DFT results

r2SCAN meta-GGA run on monoclinic HfO2 in P21/c, F on O's site next to N on O's site, charge 0, on the O site with 3 Hf at 2.04 to 2.14 Å and the O site with 4 Hf at 2.14 to 2.25 Å (remark: such values missed their lab check, which had only other elements; the frozen core may make Hf's shifts 10 to 20% too large) finished: Hf 4f binding energy shift from the defect-free crystal in the initial-state approximation, for one atom 1.8 Å from the defect centre (lower value of 2 site types at this distance) = -0.12 eV, initial-state chemical shift of the hafnium 4f binding energy, referenced to the perfect lattice, for the atom with the higher value of 2 distinct kinds lying 1.8 Å from the centre of the defect = -0.01 eV, initial-state Hf 4f core-level shift ΔE_B with respect to the perfect crystal for the atom at 2.7 Å from the defect centre = -0.19 eV, initial-state Hf 4f core-level shift ΔE_B with respect to the perfect crystal for the atom at 3.1 Å from the defect centre = -0.22 eV, initial-state Hf 4f core-level shift ΔE_B with respect to the perfect crystal for the atom at 3.3 Å from the defect centre = 0.19 eV